Simulation summary

RPBE run on CoCu3Al6 (11-20) surface (P3m1, trigonal) (remark: on (11−20), nearest to Co) finished: DFT-RPBE H2 dissociation barrier starting from the gas-phase molecule = 0.21 eV
DFT-r2SCAN run on Ba3Zn2Sb4 (C2/m, monoclinic) finished: E_f = -0.93 eV per atom
r²SCAN+rVV10 run on Bi2In3S7 (Cmc2_1, orthorhombic) finished: density ρ = 5.57 g/cc, energy relative to competing phases = 124 meV/atom, cohesion energy = 3.39 eV per atom, electronic density of states at the Fermi level N(EF) = 0.31 per eV per atom
PBEsol against the same mixture relaxed again run on Y4Ge3 (I-43d, cubic), compare: mixture finished: formation energy with respect to competing phases (PBEsol) = -10 meV/atom